DFT (r2SCAN) run on BaMgZn₂Al [I4mm, no. 107] finished: quadrupole coupling size (Mg) = 1.50 MHz, highest NQR line (Mg) = 0.450 MHz, field gradient Vzz (Zn) = 3.34 ×10²¹ V/m², field gradient's asymmetry (Zn) = 0.41, quadrupole coupling size (Zn) = 9.86 MHz, highest NQR line (Zn) = 2.87 MHz
DFT (r2SCAN) run on LaPtAu [Pmma, no. 51] finished: states at the Fermi level = 0.40 per eV per atom
hybrid DFT (HSE06) run on Cs₂HBO₂ [Cmc2₁, no. 36] finished: computed band gap = 5.17 eV
r²SCAN + SOC run on C₁₆H₁₂O₂S [P1̄, no. 2] finished: valence spin splitting = 0.00 meV, valence spin splitting coefficient α = 0.00 eV Å, conduction spin splitting = 0.00 meV, conduction spin splitting coefficient α = 0.00 eV Å
r²SCAN+rVV10 run on La₆Ru₂PdBr₃ [C2/m, no. 12] finished: colour CIELAB (L*) = 67, colour CIELAB (a*) = 5, colour CIELAB (b*) = -3, colour CIELAB (C*) = 6
DFT (r2SCAN) run on Ti₂VAl₃ [Cmmm, no. 65] finished: largest spin moment within a sphere = 1.54 μB
DFT (r2SCAN) run on Fe₅Ir [P4/mmm, no. 123] finished: unscreened plasma energy of free electrons = 5.35 eV, least unscreened plasma energy over polarisations = 5.04 eV, sunlight absorbed by an opaque piece = 40 %, daylight through a 10 nm film = 22 %, mean interband ε2 from 800 to 2500 nm = 34
DFT (r2SCAN) run on MgAlO(AsO4) [C2/c] finished: distance to the next valence band = 0.12 eV
DFT (r2SCAN) run on BaLaAg₁₀ [Pmmm, no. 47] finished: states at the Fermi level per eV per atom of its element (Ba 5d) = 0.74, states at the Fermi level per eV per atom of its element (La 5d) = 1.46, states at the Fermi level per eV per atom of its element (La 4f) = 0.098, states at the Fermi level per eV per atom of its element (Ag 4d) = 0.060
DFT (r2SCAN) run on La₈RuRh₂Pd [P2/m, no. 10] finished: plasma frequency = 2.46 eV, rms Fermi velocity = 2.92 ×10⁵ m/s, resistivity times mean free path = 25.6 ×10⁻¹⁶ Ω m², lowest plasma frequency = 2.37 eV, highest plasma frequency = 2.58 eV, resistivity times mean free path along best axis = 23.3 ×10⁻¹⁶ Ω m²
hybrid DFT (HSE06) run on Cs₂NaRh₃F₁₂ [R3̄m, no. 166] finished: computed least direct gap = 3.37 eV, computed band gap with spin-orbit coupling = 3.19 eV, computed least direct gap with spin-orbit coupling = 3.19 eV
DFT (r2SCAN) run on Zr₄CoPt [I422, no. 97] finished: bulk modulus = 124 GPa
DFT (r2SCAN) run on YMnCoP₂ [I4̄m2, no. 119] finished: unscreened plasma energy of free electrons = 3.84 eV, least unscreened plasma energy over polarisations = 3.29 eV, lowest plasmon = 19.29 eV, sunlight absorbed by an opaque piece = 49 %, daylight through a 10 nm film = 31 %, width of hyperbolic range = 0.00 eV
DFT (r2SCAN) run on Pd₂AgAu₉ [P4/mmm, no. 123] finished: colour CIELAB (L*) = 80, colour CIELAB (a*) = 1, colour CIELAB (b*) = 2, colour CIELAB (C*) = 2
r²SCAN+rVV10 run on UBi [R3̄m, no. 166] finished: mean interband ε2 from 800 to 2500 nm = 15
DFT (r2SCAN) run on YbNiAl2 [Cmcm] finished: elastic constant (C11) = 158 GPa, elastic constant (C12) = 54.2 GPa, elastic constant (C13) = 66.9 GPa, elastic constant (C22) = 95.3 GPa, elastic constant (C23) = 45.7 GPa, elastic constant (C33) = 149 GPa
r²SCAN+U run on Rb₄Ni₃F₁₀ [I4/mmm, no. 139] finished: Neel temperature = 123 K, mean field temperature = 213 K, Curie Weiss temperature = -222 K, magnon bandwidth = 58 meV, fastest magnon speed = 21 km/s
r²SCAN+rVV10 run on TiNb₂S₆ [C2/m, no. 12] finished: field gradient Vzz (Ti) = -3.00 ×10²¹ V/m², field gradient's asymmetry (Ti) = 0.33, quadrupole coupling size (Ti) = 17.9 MHz, highest NQR line (Ti) = 3.80 MHz, field gradient Vzz (Nb) = -6.51 ×10²¹ V/m², field gradient's asymmetry (Nb) = 0.13
DFT (r2SCAN) run on VAgGa [P4/nmm, no. 129] finished: mean Bader charge (V) = 0.44 e, mean Bader charge (Ag) = -0.20 e, mean Bader charge (Ga) = -0.24 e
DFT (r2SCAN) run on ordered Ba₀.₅Ca₀.₅MgIn₂ [R3̄m, no. 166] finished: colour CIELAB (L*) = 86, colour CIELAB (a*) = -3, colour CIELAB (b*) = 3, colour CIELAB (C*) = 4
DFT (r2SCAN) run on W₃Mn₈Al [P3m1, no. 156] finished: mean Bader charge (W) = -0.09 e, mean Bader charge (Mn) = -0.12 e, mean Bader charge (Al) = 1.19 e
hybrid DFT (HSE06) run on C₈H₁₂Cu₂O₈P₂ [P2₁/c, no. 14] finished: sizes of the largest moments within atomic spheres (Cu) = 0.77 μB
hybrid DFT (HSE06) run on RbSr2CoO4 [Cmcm] finished: computed band gap = 3.06 eV
DFT (r2SCAN) run on Y₂CoAl [P4/mmm, no. 123] finished: permittivity at 633 nm (ε1) = 7.7, permittivity at 633 nm (ε2) = 21